Task: estimate the r2SCAN+rVV10 with HSE06 band edges result for beta-indium monoselenide.
Answer: p-type pinning level above the valence band edge -0.15 eV and n-type Fermi-level limit below the conduction band edge -0.87 eV

Q: What does r2SCAN with HSE06 band edges give for defect spinel Zn2Ti3O8?
A: The p-type pinning level above the valence band edge is 2.24 eV and the n-type Fermi-level limit below the conduction band edge is 0.06 eV.

Q: What does r2SCAN with HSE06 band edges give for Ba2SrSeO6 (Fm-3m) (remark: only lower bounds)?
A: The p-type pinning level above the valence band edge is 1.17 eV and the n-type Fermi-level limit below the conduction band edge is 1.95 eV.

Task: estimate the r2SCAN with HSE06 band edges result for MgGaF5 (C2221) (remark: only lower bounds).
Answer: p-type pinning level above the valence band edge 1.16 eV and n-type Fermi-level limit below the conduction band edge 1.61 eV

Task: estimate the r2SCAN with HSE06 band edges result for cubic KY3F10 (remark: only lower bounds).
Answer: p-type pinning level above the valence band edge 0.49 eV and n-type Fermi-level limit below the conduction band edge 1.20 eV

Task: estimate the r2SCAN with HSE06 band edges result for majindeite (Mg2Mo3O8) (remark: only lower bounds).
Answer: p-type pinning level above the valence band edge 0.55 eV and n-type Fermi-level limit below the conduction band edge -0.31 eV

Task: estimate the r2SCAN with HSE06 band edges result for Ca6SnO8 (No. 225).
Answer: p-type pinning level above the valence band edge 1.91 eV and n-type Fermi-level limit below the conduction band edge 0.51 eV

Task: estimate the r2SCAN with HSE06 band edges result for Ca2CuZn2P3 (No. 194).
Answer: p-type pinning level above the valence band edge -0.65 eV and n-type Fermi-level limit below the conduction band edge 0.39 eV

Q: What does r2SCAN+rVV10 with HSE06 band edges give for SrAu2SnSe4 (I222)?
A: The p-type pinning level above the valence band edge is -0.42 eV.

Task: estimate the r2SCAN+rVV10 with HSE06 band edges result for InAl3Sb4 (P-43m).
Answer: p-type pinning level above the valence band edge -0.49 eV and n-type Fermi-level limit below the conduction band edge -0.10 eV

Q: What does r2SCAN+rVV10 with HSE06 band edges give for Sr3Si2As4 (No. 15)?
A: The p-type pinning level above the valence band edge is -0.31 eV and the n-type Fermi-level limit below the conduction band edge is -0.58 eV.

Task: estimate the r2SCAN+rVV10 with HSE06 band edges result for Ca2SiSe4 (Pnma).
Answer: p-type pinning level above the valence band edge 0.06 eV

Task: estimate the r2SCAN+rVV10 with HSE06 band edges result for Ba2MgBi2 (No. 36).
Answer: p-type pinning level above the valence band edge -0.11 eV and n-type Fermi-level limit below the conduction band edge -0.39 eV

Task: estimate the r2SCAN with HSE06 band edges result for K3ErSi3O8(OH)2 (No. 62) (remark: only lower bounds).
Answer: p-type pinning level above the valence band edge 1.56 eV and n-type Fermi-level limit below the conduction band edge 2.30 eV

Q: What does r2SCAN+rVV10 with HSE06 band edges give for K3PaSn2S6 (No. 12)?
A: The p-type pinning level above the valence band edge is 0.28 eV and the n-type Fermi-level limit below the conduction band edge is 1.04 eV.

Q: What does r2SCAN+rVV10 with HSE06 band edges give for spinel Er2MgSe4?
A: The p-type pinning level above the valence band edge is 0.04 eV and the n-type Fermi-level limit below the conduction band edge is -0.51 eV.